formula & system & method & remark & result \\
\hline
pristine (100) surface of TiN & tricarbonyl(trimethylenemethane)ruthenium adsorbed on a full inhibitor layer of dichlorodimethylsilane (bound by SiMe2Cl2 → SiC2H6Cl* + Cl*; 1.7 per nm²), 1.78 nm² cell, gas at 10 Pa & transition-state theory on r2SCAN+rVV10 & not checked against measurements; its electronic state is in doubt; with estimated vibrations & log10 of the equilibrium fractional coverage by the intact molecule, ignoring reactions (250 °C) -3.2 \\
W(110), with half a layer of O in threefold hollows (2×1) & tetrakis(dimethylamido)hafnium adsorbed on a full inhibitor layer of (dimethylamino)trimethylsilane (bound by SiMe3(NMe2) → SiC3H9* + C2H6N*; 1.2 per nm²), 1.70 nm² cell, gas at 10 Pa & transition-state theory on rev-vdW-DF2//r2SCAN+rVV10 & not checked against measurements; with estimated vibrations & log10 of the equilibrium fractional coverage by the intact molecule, ignoring reactions (250 °C) -8.8 \\
clean (0001) surface of ruthenium & dimethylbis(methylcyclopentadienyl)hafnium adsorbed on a full inhibitor layer of aniline (bound by aniline → C6H6N* + ½ H2; 1.9 per nm²), 1.57 nm² cell, gas at 10 Pa & transition-state theory on rev-vdW-DF2//r2SCAN+rVV10 & not checked against measurements; with estimated vibrations & log10 of the equilibrium fractional coverage by the intact molecule, ignoring reactions (250 °C) -7.4 \\
bare Cu(110) & tricarbonyl(trimethylenemethane)ruthenium adsorbed on a full inhibitor layer of aniline (bound by aniline → C6H6N* + ½ H2; 3.7 per nm²), less one molecule per cell,, 1.08 nm² cell, gas at 10 Pa & transition-state theory on optB88-vdW//r2SCAN+rVV10 & not checked against measurements; with estimated vibrations & log10 of the equilibrium fractional coverage by the intact molecule, ignoring reactions (250 °C) -6.2 \\
amorphous Si$_3$N$_4$ surface with 4.3 NH$_2$ nm⁻² and 4.3 NH nm⁻² & Mo(CO)6 adsorbed on a full inhibitor layer of octylphosphonic acid (bound by OctPO3H2 + NH2* → PC8H18O3* + NH3; 4.3 per nm²), less one molecule per cell,, 1.16 nm² cell, gas at 10 Pa & transition-state theory on ωB97M-V//r2SCAN+rVV10 & not checked against measurements; one patch of a glass that a learned potential made; the reference layer relaxed to a lower form; the slab has a lower form; with estimated vibrations & log10 of the equilibrium fractional coverage by the intact molecule, ignoring reactions (250 °C) -8.2 \\
methylated amorphous SiO2 (a model of SiOCH), with 2.8 Si-CH3 and 1.4 OH per nm², carrying the product of O-H* + CoCp2 → O-Co(C5H5)* + CpH & H2 adsorbed, 1.45 nm² cell, gas at 10 Pa & transition-state theory on rev-vdW-DF2//r2SCAN+rVV10 & not checked against measurements; one patch of a glass that a learned potential made; the precursor's own reaction is doubtful; the slab may have a lower form & log10 of the equilibrium fractional coverage by the intact molecule, ignoring reactions (250 °C) -4.6 \\
a-HfO$_2$ with an OH site density of 6.7 sites/nm² & (cyclopentadienyl)tris(dimethylamido)hafnium adsorbed on a full inhibitor layer of trimethoxy(phenyl)silane (bound by SiPh(OMe)3 + H* → SiC8H11O2* + CH4O; 2.5 per nm²), 1.19 nm² cell, gas at 10 Pa & transition-state theory on HSE06-D3(BJ)//r2SCAN+rVV10 & not checked against measurements; one patch of a glass that a learned potential made; with estimated vibrations & log10 of the equilibrium fractional coverage by the intact molecule, ignoring reactions (250 °C) -8.0 \\
bare cubic TaN(100), distorted & pentakis(dimethylamido)tantalum adsorbed on a full inhibitor layer of bis(dimethylamino)dimethylsilane (bound by SiMe2(NMe2)2 → SiC4H12N* + C2H6N*; 1.3 per nm²), 1.54 nm² cell, gas at 10 Pa & transition-state theory on r2SCAN+rVV10 & not checked against measurements; its electronic state is in doubt; the ideal slab's distortion is peculiar to this cell; with estimated vibrations & log10 of the equilibrium fractional coverage by the intact molecule, ignoring reactions (250 °C) -8.1 \\
bare Mo(110) & MoF6 adsorbed on a full inhibitor layer of trimethoxy(propyl)silane (bound by Si(nPr)(OMe)3 → SiC5H13O2* + CH2O* + ½ H2; 2.0 per nm²), 1.54 nm² cell, gas at 10 Pa & transition-state theory on rev-vdW-DF2//r2SCAN+rVV10 & not checked against measurements; it binds more strongly between the inhibitors; the adsorbed precursor is ionized, so this holds only at about one per cell; with estimated vibrations & log10 of the equilibrium fractional coverage by the intact molecule, ignoring reactions (400 °C) -0.1 \\
a-MoO$_3$ with 4.1 OH/nm² (Mo native oxide model) & bis(ethylcyclopentadienyl)ruthenium adsorbed on a full inhibitor layer of (dimethylamino)trimethylsilane (bound by SiMe3(NMe2) + H* → SiC3H9* + C2H7N; 2.7 per nm²), 1.46 nm² cell, gas at 10 Pa & transition-state theory on r2SCAN+rVV10 & not checked against measurements; one patch of a glass that a learned potential made; with estimated vibrations & log10 of the equilibrium fractional coverage by the intact molecule, ignoring reactions (250 °C) -7.7 \\
clean (111) surface of platinum & H2 adsorbed on a full inhibitor layer of acetic acid (bound by AcOH → C2H3O2* + ½ H2; 7.2 per nm²), 1.67 nm² cell, gas at 10 Pa & transition-state theory on rev-vdW-DF2//r2SCAN+rVV10 & r2SCAN+rVV10 missed its lab check on layers' densities and losses; a bond of the adsorbed molecule is much longer than in the gas & log10 of the equilibrium fractional coverage by the intact molecule, ignoring reactions (250 °C) -11.6 \\
Si(100)-(2×1):NH$_2$,H (one pair per dimer, NH$_2$ confined to one side of the dimer row) & methoxo(methyl)bis(methylcyclopentadienyl)hafnium adsorbed, 1.18 nm² cell, gas at 10 Pa & transition-state theory on ωB97M-V//r2SCAN+rVV10 & not checked against measurements; crowded by its periodic images & log10 of the equilibrium fractional coverage by the intact molecule, ignoring reactions (250 °C) -7.6 \\